{"compound": "Zr2GePTe2", "space_group": "#115", "method": "rev-vdW-DF2", "density of states within about 0.2 eV of the Fermi energy [states/eV per atom]": 0.267}
{"compound": "WCu2Al", "space_group": "#123", "method": "DFT-HSE06", "lowest zone-center optical phonon frequency (negative if imaginary) [1/cm]": 132.0}
{"compound": "Sr2LuO3F", "space_group": "#129", "method": "DFT-PBEsol", "ΔEf [eV atom⁻¹]": -3.2}
{"compound": "FeCu3Ni3", "space_group": "#107", "method": "PET-OMat-S (machine-learned potential)", "remark": "without LO-TO splitting", "highest optical phonon frequency at Γ [1/cm]": 276}
{"compound": "CeAu6Si2", "space_group": "#123", "method": "SevenNet-l3i5 (machine-learned potential)", "lowest zone-center optical phonon frequency (negative if imaginary) [1/cm]": 34.66}
{"compound": "MnFe2Zn3", "space_group": "#65", "method": "DFT-PBEsol", "magnetic moment [Bohr magnetons per atom]": 1.2}
{"compound": "InGa2BSb4", "space_group": "#160", "system": "at p = 1 GPa", "method": "DFT-HSE06", "density of states within about 0.2 eV of the Fermi energy [states/eV per atom]": 0.035}
{"compound": "GdPdSn", "space_group": "#189", "system": "lattice parameters set to GdPdAl values", "method": "DFT-PBEsol", "bulk elastic modulus [GPa]": 152}
{"compound": "YIrH6", "space_group": "#166", "method": "PET-OMat-S (machine-learned potential)", "Voigt–Reuss–Hill shear modulus [GPa]": 36.72, "Young's modulus (Voigt–Reuss–Hill average) [GPa]": 94.59, "stiffness matrix element C11 [GPa]": 138.5, "stiffness matrix element C12 [GPa]": 39.41, "stiffness matrix element C13 [GPa]": 42.79, "stiffness matrix element C33 [GPa]": 142.1}
{"compound": "cubic LaTiO3", "space_group": "#221", "experiment": "LaTiO3 (orthorhombic perovskite, Pbnm, Pnma): band gap = 0.2 eV", "method": "DFT-PBEsol", "calculated energy gap [eV]": 0.0}
{"compound": "ZrTaNb", "space_group": "#156", "method": "DFT-PBEsol", "bulk elastic modulus [GPa]": 152}
{"compound": "CsInSnF6", "space_group": "#149", "method": "SevenNet-l3i5 (machine-learned potential)", "lowest zone-center optical phonon frequency (negative if imaginary) [1/cm]": -38.54}